Calculated properties

With GGA-PBE, we obtain for Si₆GeC₃Sn₂ (P1) a DOS near EF (about ±0.4 eV) of 0.159 states/eV per atom.